{"compound": "the reaction Ir(hfac)(CO)2* → Ir(hfac)(CO)* + CO* on Ir(211) precovered with 2.2 Si per nm²", "system": "1.82 nm² cell, hfac: hexafluoroacetylacetonate", "method": "optB88-vdW//rev-vdW-DF2", "remark": "the same calculation in rev-vdW-DF2 missed its lab check on clean surfaces' barriers; it binds differently on the clean surface", "energy of the transition state less that on the clean surface, both relative to the gas [eV]": 0.78}
{"compound": "conversion of adsorbed (CH₃)₂NNH₂ to adsorbed CH₃N(CH₂)NH₂ plus adsorbed hydrogen on Ru(0001) covered beforehand by 1.3 hfac per nm²", "system": "1.59 nm² cell, hfac: hexafluoroacetylacetonate", "method": "RPBE//rev-vdW-DF2", "remark": "the clean surface's cell may differ in width", "energy of the transition state less that on the clean surface, both relative to the gas [eV]": -0.46}
{"compound": "CH₃CH(CH₃)OH* dissociation into CH₃CH(CH₃)O* + H* on the Mo(110) surface at an acac coverage of 2.3 nm⁻²", "system": "1.75 nm² cell, acac: acetylacetonate", "method": "rev-vdW-DF2", "remark": "this method missed its lab check on clean surfaces' barriers; the layer has a lower arrangement that the search missed; the clean surface's cell may differ in width", "energy of the transition state less that on the clean surface, both relative to the gas [eV]": 0.33}
{"compound": "reaction Rh(Me-amd)(CO)2* → Rh(CO)2* + Me-amd* on Rh(111) precovered with 7.6 CO per nm²", "system": "1.57 nm² cell, Me-amd: N,N'-dimethylacetamidinate", "method": "RPBE//rev-vdW-DF2", "remark": "it binds differently on the clean surface", "energy of the transition state less that on the clean surface, both relative to the gas [eV]": 2.08}